Simulation summary

With r2SCAN meta-GGA, we obtain for TcOF4 [C2/c] (remark: doubtful: it includes the strain energy of another functional's geometry) an energy of formation of -2.07 eV/atom.
Calculations on Sn2Ge5Te7 [R-3m] with DFT-LDA yield a volume of 27.1 Å³/atom.
With r2SCAN meta-GGA, we obtain for Ga5InN6 [Pmm2] a volume of 12.1 Å³/atom.
With LDA (VWN), we obtain for Zr4PbCdC2 [P-6m2] (cell parameters taken from Zr4GeCdC2) a density of states within about 0.2 eV of the Fermi level of 0.537 states/eV per atom.
Calculations on LuCo2Ni [P4/mmm] with PBEsol+DMFT yield a largest lasting moment of a d shell in the paramagnet of 0.818 μB, a largest instantaneous moment of a d shell of 1.558 μB and a mass enhancement of the quasiparticles of 2.380.
With PBEsol+DMFT, we obtain for Fe3Co3Pt2Ni2 [P4mm] a largest lasting moment of a d shell in the paramagnet of 2.411 μB and a largest instantaneous moment of a d shell of 2.674 μB.
With MACE-MPA-0 (machine-learned potential), we obtain for In2Ga5N7 [R3m] an energy of formation of -0.30 eV/atom.
With TM, we obtain for Sc4N [Cmce] a calculated band gap of 0.00 eV.
With SevenNet-0 (machine-learned potential), we obtain for Ni9ZnSb2 [P4/mmm] (remark: without LO-TO splitting) a top optical phonon of 236 cm-1.
Calculations on SiMnSe4 [C2/m] with rVV10 yield an energy of formation of -0.35 eV/atom.
With MN15, we obtain for C22H18Cl2N2Pd [P-1] (at 6 GPa) a calculated band gap of 5.26 eV.
With EAM (force field), we obtain for Zr3Fe2Au [P4/mmm] a shear modulus (Hill average) of 40.09 GPa, a Young's modulus (Hill average) of 109.5 GPa, an elastic constant C11 of 183.5 GPa, an elastic constant C12 of 108.5 GPa, an elastic constant C13 of 124.4 GPa and an elastic constant C33 of 145.6 GPa.